First-principles data

Crystal & Space group & Case & Functional & Remark & Result & experimental value \\
\hline
Hf2Au2Al3Ga & No. 69 & - & PET-MAD-S 1.6 (machine-learned potential) & without LO-TO splitting & highest optical phonon frequency at Γ 325 cm-1 & - \\
ScV2Ga4 & No. 139 & - & r2SCAN+rVV10 & - & electronic density of states near the Fermi level (within about 0.2 eV) 0.456 states/eV per atom & - \\
Hf2BiSb3 & No. 42 & - & HSE06 & - & electronic density of states near the Fermi level (within about 0.2 eV) 0.147 states/eV per atom & - \\
Y2TiIr3 & No. 123 & - & PET-MAD-S 1.6 (machine-learned potential) & - & elastic constant C44 53.45 GPa; isotropic Poisson ratio (VRH) 0.332; v_L (polycrystal) 4.348 km/s; aggregate shear-wave velocity V_S 2.183 km/s; elastic Debye temperature θ_D 277.1 K & - \\
Nb5B6 & No. 65 & +1% biaxial strain in the (001) plane & r2SCAN & - & mean atomic volume 10.9 Å3/atom & - \\
Mg2LaZnAs3 & P63/mmc & on the lattice of Mg2LaZnP3 & v2-sregTM & - & hole effective mass (harmonic mean over directions) 0.225 mₑ & - \\
Hf5MoRu4 & P4/mmm & - & PBEsol & - & lowest zone-center optical phonon frequency (negative if imaginary) 49.03 cm-1 & - \\
SrPtGa2Si & No. 107 & at 10 GPa & PBEsol & - & electronic density of states near the Fermi level (within about 0.2 eV) 0.372 states/eV per atom & - \\
InGa2BN4 & P-4m2 & - & MACE-MPA-0 (machine-learned potential) & - & mean atomic volume 10.8 Å3/atom & - \\
Cs2Cu2Cd2Se3S & Cm & +2.25% uniaxial strain along [100], other dimensions held & vdW-DF-C09 & - & calculated bandgap energy 1.63 eV & - \\
rhombohedral graphite (C) & - & +0.75% uniaxial strain along [11-20] & r2SCAN+rVV10 & - & unit-cell parameter c 10.03 Å; D_calc 2.267 g cm⁻³; mean distance to the closest neighbouring atom 1.419 Å; distance from carbon to the closest atom in its first coordination shell 1.419 Å; longest C bond length in the first coordination shell 1.425 Å; average strain perpendicular to the loading direction -0.025 % & unstrained C (graphite 3R, R-3m): a = 2.46, c = 10.03 Å; unstrained C (phase not stated): density = 3.5 g/cm³ (293 K, higher of two allotrope values) \\
Ta3Mo2CN4 & No. 156 & - & HSE06 & - & electronic density of states near the Fermi level (within about 0.2 eV) 0.168 states/eV per atom; Voigt–Reuss–Hill shear modulus 252.2 GPa; Hill-averaged Young's modulus 618.0 GPa; elastic constant C11 695.3 GPa; elastic constant C12 203.9 GPa; elastic constant C13 178.2 GPa & - \\
InGa4Al2As7 & No. 160 & - & r2SCAN & - & mean atomic volume 23.6 Å3/atom & - \\
C4H2N2O4 & P21/c & at 1.5 GPa & r2SCAN+D3(BJ)-ATM & - & calculated bandgap energy 2.46 eV & - \\
Rb2AsSnH & No. 11 & - & TPSS & doubtful: it includes the strain energy of another functional's geometry & formation energy per atom -0.34 eV per atom & - \\
VCuCd2 & No. 123 & - & TM & - & formation energy per atom 0.26 eV per atom & - \\